| Crystal | Symmetry | System | Method | Remark | Result |
|---|---|---|---|---|---|
| Co$_{3}$Ir | Pm$\bar{3}$m | at the lattice parameters of TaCo$_{3}$ | r²SCAN | doubtful | avg. Fermi velocity v$_{F}$ 3.946 10⁵ m/s |
| LaErPAs | R3m | +0.5% uniaxial strain along [0001] | GGA-PBE | - | avg. Fermi velocity v$_{F}$ 1.215 10⁵ m/s; maximum local spin moment 2.727 μ_B; energy difference ΔE with respect to the unstrained lattice 0.161 meV per atom; σ (uniaxial, tension positive) 0.384 GPa |
| ordered TiSi$_{0.5}$Ge$_{0.5}$ | P$\bar{6}$m2 | - | LDA | - | avg. Fermi velocity v$_{F}$ 2.955 10⁵ m/s |
| GaInNSb | P3m1 | - | PBE+D3 | doubtful | avg. Fermi velocity v$_{F}$ 4.353 10⁵ m/s |
| Ru$_{2}$TaTi | Fm$\bar{3}$m | - | LDA+SOC | - | avg. Fermi velocity v$_{F}$ 3.224 10⁵ m/s |
| HfN | P6$_{3}$mc | - | GGA-PBEsol | doubtful | avg. Fermi velocity v$_{F}$ 4.142 10⁵ m/s |
| ordered EuSe$_{0.5}$Te$_{0.5}$ | P4/mmm | - | PW91 | - | avg. Fermi velocity v$_{F}$ 1.491 10⁵ m/s; maximum local spin moment 6.794 μ_B |
| AlScAs$_{2}$ | P4/mmm | - | r2SCAN+rVV10 | - | avg. Fermi velocity v$_{F}$ 6.464 10⁵ m/s |